LiNiP (space group P4/nmm), with the lattice vectors of LiBeP by BLYP -> DOS within ~0.2 eV of E_F 0.751 states/eV per atom
Cd2Pd (space group I4/mmm) by DFT (PBEsol) -> DOS within ~0.2 eV of E_F 0.366 states/eV per atom, average electron speed at the Fermi level 9.495 10⁵ m/s
PdNi3Ge2Si2 (space group Pm) by TPSS -> DOS within ~0.2 eV of E_F 0.309 states/eV per atom
Eu6ZnIn (space group P-6m2) by DFT (PBEsol) (remark: doubtful) -> DOS within ~0.2 eV of E_F 1.637 states/eV per atom, spin polarisation near the Fermi level 19.64 %
NiAs-type MoN (space group P63/mmc), ε_[1-100] = -1%, uniaxial by DFT (PBEsol) -> DOS within ~0.2 eV of E_F 0.456 states/eV per atom, average electron speed at the Fermi level 7.100 10⁵ m/s
CuInO2 (space group P4mm) by DFT (r2SCAN) -> DOS within ~0.2 eV of E_F 0.344 states/eV per atom, average electron speed at the Fermi level 5.097 10⁵ m/s
NiCo2Si3 (space group P4/mmm) by DFT (PBE) -> DOS within ~0.2 eV of E_F 0.653 states/eV per atom
CaF2-type PtGa2 by DFT (PBEsol) -> DOS within ~0.2 eV of E_F 0.378 states/eV per atom, average electron speed at the Fermi level 10.69 10⁵ m/s, Hill shear modulus 23.66 GPa, Hill Young's modulus E_H 66.99 GPa, C11 155.3 GPa, C12 121.5 GPa
TiPdSi2 (space group P21/m), -1.6% biaxial strain in the (100) plane by revPBE -> DOS within ~0.2 eV of E_F 0.341 states/eV per atom
purple plague (AuAl2), ε_[001] = +1.6%, uniaxial by PBE+D3(BJ) -> DOS within ~0.2 eV of E_F 0.302 states/eV per atom, average electron speed at the Fermi level 10.85 10⁵ m/s, elastic strain energy 0.872 meV/atom, σ (uniaxial, tension positive) 1.036 GPa
Mn3Ru3In2C2 (space group P4mm) by RPBE -> DOS within ~0.2 eV of E_F 0.591 states/eV per atom, spin polarisation near the Fermi level -25.70 %, maximum spin magnetic moment on a single atom 2.639 Bohr magnetons
Sc4CuAgAl2 (space group P4/mmm), +2% biaxial strain in the (001) plane by DFT-LDA -> DOS within ~0.2 eV of E_F 0.891 states/eV per atom, elastic strain energy 3.596 meV/atom, average of the two in-plane principal stresses (tension taken as positive) 1.605 GPa
NiMn (space group R-3m) by WC -> DOS within ~0.2 eV of E_F 1.750 states/eV per atom, average electron speed at the Fermi level 2.635 10⁵ m/s, maximum spin magnetic moment on a single atom 0.000 Bohr magnetons
InSn (space group P63/mmc), +1% (11-20) biaxial strain, out-of-plane dimension fixed by PBE+D3(BJ) (remark: doubtful) -> DOS within ~0.2 eV of E_F 0.567 states/eV per atom, average electron speed at the Fermi level 10.59 10⁵ m/s
Lu6ZnGeC2 (space group P4/mmm) by DFT (PBEsol) -> DOS within ~0.2 eV of E_F 0.404 states/eV per atom
SbNbCl8 (space group C2/m), at 2 GPa by vdW-DF-cx -> DOS within ~0.2 eV of E_F 0.227 states/eV per atom